WC predicts that tetragonal PbTiO3 (P4mm) (+0.75% uniaxial strain along [110]) has an energy relative to the unstrained structure of 0.409 meV/atom and a uniaxial stress (tension positive) of 1.490 GPa.
PBEsol predicts that Ag2LaZn3 (P6/mmm) has a lowest optical phonon frequency at Γ (imaginary shown as negative) of 67.43 cm⁻¹, a phonon-limited in-plane resistivity ρab at 300 K of 24.96 μΩ·cm, a phonon-induced electrical resistivity in the c direction at 300 K of 19.74 μΩ·cm, an electron-phonon coupling constant λ of 0.515 and an electron mean free path at 300 K of 6.533 nm.